aluminium nitride (AlN), defect pair of oxygen incorporated on the nitrogen sublattice and oxygen incorporated on the nitrogen sublattice, charge -1, spin 1/2, about C1 symmetry, nucleus: Al with 1 O at 1.80 Å, 2 N at 1.90 to 1.91 Å and 1 Al at 2.54 Å, 2.9 Å from the atom with the most spin / r2SCAN on HSE06 geometries (remark: this charge is never the stable one; the isotropic part lacks core polarization) / isotropic ²⁷Al hyperfine coupling a: 203 MHz / axial ²⁷Al hyperfine coupling b (A∥ = a + 2b): 20.9 MHz
alpha-aluminium oxide [R-3c], defect pair of carbon incorporated on the aluminum sublattice and germanium incorporated on the aluminum sublattice, charge +1, spin 1/2, about C3 symmetry, nucleus: Al with 6 O at 1.79 to 2.16 Å, 3.14 Å from the atom with the most spin, mean of 3 alike / r2SCAN on HSE06 geometries (remark: the isotropic part lacks core polarization) / isotropic ²⁷Al hyperfine coupling a: 16.4 MHz / axial ²⁷Al hyperfine coupling b (A∥ = a + 2b): 1.46 MHz